First-principles data

Q: What does r2SCAN+SOC give for tetragonal MgLa3Al2 (1 1 0) [P4/mmm] (5.3 Å thick layer)?
A: The work function is 2.57 eV.

Q: What does MVS give for trigonal RbK2Nb3O9 [P3m1]?
A: The electron effective mass is 1.08 electron masses.

Q: What does SCAN+rVV10 give for a neutral Pt-on-Pd antisite in PtPdS4 [P21/c] (24-atom cell, from the pure elements) (remark: doubtful: it includes the strain energy of another functional's geometry)?
A: The formation energy is -0.11 eV.

Task: estimate the SevenNet-0 (machine-learned potential) result for orthorhombic HfZr2CoNi2Al3 [Amm2] (remark: doubtful: it relaxed to a cell whose proportions differ from the given one's by over 8%).
Answer: shear modulus (Hill average) 14.28 GPa, Young's modulus (Hill average) 41.21 GPa, highest zone-centre vibration of the computed cell 307.4 cm⁻¹, energy of mixing from Zr3CoNi2Al3 and Hf3CoNi2Al3 in the P-62m structure -1.459 meV/atom, Poisson's ratio (Hill average) 0.443 and longitudinal speed of sound in a polycrystal 4.395 km/s

Task: estimate the GGA-PBEsol result for CaLaZnIn [F-43m].
Answer: volume 26.8 Å³ per atom

Task: estimate the HSE06 result for Cd5Zn2S7 [Cm].
Answer: calculated widest gap near the Fermi level 2.328 eV and calculated gap between filled and empty levels 2.328 eV

Task: estimate the r²SCAN result for hexagonal TiAuAl (11-20) [P-6m2] (4.3 Å thick layer).
Answer: surface energy 1.66 J/m²

Q: What does r²SCAN give for the V_Zn× defect (next to 2 Ga and 1 Zn) in monoclinic Ba3Zn4Ga2 [C2/m] (cell size N_atoms = 27)?
A: The density of states within about 0.4 eV of the Fermi level is 0.800 states/eV per atom.

Q: What does r²SCAN give for the V_Cu× defect (next to 12 Cu) in cubic Cu7In [Fm-3m] (cell size N_atoms = 32)?
A: The density of states within about 0.4 eV of the Fermi level is 0.273 states/eV per atom.

Q: What does HSE06 give for the Te_Br defect (site 2 of 2) in monoclinic Cs4HClBr2 [P2/m] (1 out of 8) (remark: doubtful)?
A: The largest spin moment on one atom is 0.813 μB.

Q: What does r2SCAN+rVV10 give for Sn substituting for Nb in CsNbCl6 [R-3m] (1 in 4)?
A: The substitution energy is 4.10 eV.

Task: estimate the EV93 result for hexagonal Tl3OAt [P63/mmc].
Answer: electron effective mass 0.26 electron masses

Q: What does r²SCAN give for tetragonal Au3Ag2 (1 1 0) [P4/m] (4.5 Å thick layer)?
A: The surface energy is 1.12 J/m².

Q: What does vdW-DF2 give for trigonal YAlSi2 (10-11) [P-3m1] (6.7 Å thick layer)?
A: The density of states within about 0.2 eV of the Fermi level is 0.607 states/eV per atom.

Q: What does optPBE-vdW give for the Ca_Sr defect (6-fold site) in palmierite-type strontium orthovanadate (1 out of 12) (remark: doubtful: it includes the strain energy of another functional's geometry)?
A: The substitution energy is 0.37 eV.

Q: What does HSEsol give for tetragonal ordered Sr0.25Ca0.75Au [P4/mmm]?
A: The density of states within about 0.4 eV of the Fermi level is 0.546 states/eV per atom.

Task: estimate the HSE06 result for monoclinic Sc2TaNbO8 [P2].
Answer: onset of strong absorption (10 per μm) 5.337 eV, reflectance at 589 nm 13.71 %, refractive index at 589 nm 2.176, extinction coefficient at 589 nm 0.000, refractive index at 193 nm 2.904 and extinction coefficient at 193 nm 0.976

Task: estimate the r²SCAN result for Ti3Ir2Ge3 [P-62m].
Answer: lattice constant a 7.073 Å and lattice constant c 2.919 Å

Q: What does r²SCAN give for monoclinic ordered CdS0.75Se0.25 [C2/m]?
A: The volume is 20.9 Å³ per atom.

Task: estimate the GGA-PBEsol result for the (100) surface of CsRbTlSb [Imm2] (6.9 Å film).
Answer: ionization energy 2.18 eV

Q: What does HSE06 give for the Sn_Ga defect in monoclinic CuCd2GaS4 [Cm] (1 out of 4) (remark: doubtful: it includes the strain energy of another functional's geometry)?
A: The substitution energy is 1.50 eV.

Task: estimate the LDA result for a two-dimensional crystal of monoclinic NbSnS2Se2 [C2/m] (N = 2 layers).
Answer: density of states within about 0.2 eV of the Fermi level 0.445 states/eV per atom

Q: What does r2SCAN+SOC give for the Pt_Au defect (6-fold site) in trigonal Ni2AuIn2 [P3m1] (1 out of 6)?
A: The density of states within about 0.4 eV of the Fermi level is 0.553 states/eV per atom.

Task: estimate the HSEsol result for orthorhombic Mg2InBi [Pmmn] (remark: doubtful).
Answer: density of states within about 0.4 eV of the Fermi level 0.392 states/eV per atom